DFT results

r2SCAN meta-GGA gives S at the coincidence interface of Cu(111) with Ti-terminated TiN(111) (most stable site, one solute atom per 0.66 nm², matched at 4:3 surface cells, rotated by 30°, TiN strained by -2.4% and -2.4%) (remark: an idealized interface, with no sites tried inside the TiN) a solute-to-nearest-Cu distance for the S solute of 2.17 Å, a solute-to-nearest-Ti distance for the S solute of 2.32 Å, a Hirshfeld magnetic moment on the S solute atom of 0.00 μ_B and a Voronoi atomic volume of segregated S of 13.0 Å3.
r2SCAN meta-GGA gives S solute at a Σ7 (111) twist boundary in fcc Cu (solute at its minimum-energy site, area per solute 1.16 nm²) a solute-to-nearest-Cu distance for the S solute of 2.34 Å, an atoms-in-molecules (AIM) charge of the S solute atom of -0.76 e and a Voronoi atomic volume of segregated S of 11.9 Å3.